trigonal AgCu2Sb2Sr (10-10) surface (P-3m1, #164), 7.6 Å film by PBEsol -> specific surface energy 0.82 J m-2
rhombohedral KBr3 (potassium tribromide) (R-3m, #166), Br-site Te (Te_Br) (2-fold site), 1 in 24 by r²SCAN -> length of lattice vector a 5.262 Å, unit-cell edge length c 23.57 Å, average nearest-neighbor distance at the 2-coordinate dopant site 2.732 Å, relative change in mean atomic volume 0.023 %
triclinic ordered Ga0.5Al0.5As (P1, #1), neutral Al vacancy (V_Al) (site 2 of 3), 24-atom cell, from the pure elements by PET-OMat-S (machine-learned potential) -> formation energy E_f 3.59 eV
orthorhombic Ca2GaSi (010) surface (Amm2, #38), 4.4 Å film by PBEsol -> electron work function 2.08 eV
tetragonal Ag2Au2La (100) surface (I4/mmm, #139), 4.0 Å film by HSE06 -> theoretical E_g 0.00 eV
rhombohedral Ag3NaSSe3Zr (R3m, #160) by PBEsol -> formation energy per atom -0.70 eV atom⁻¹
orthorhombic Al6Mn, Mn-site Cr (Cr_Mn), 1 in 4 by r²SCAN -> energy of substitution 0.61 eV
cubic PdSe2 (palladium diselenide) (Pa-3, #205), Pd-site Ge (Ge_Pd), 1 in 8 by N12 -> N(E) within ~0.4 eV of E_F 0.561 states/eV per atom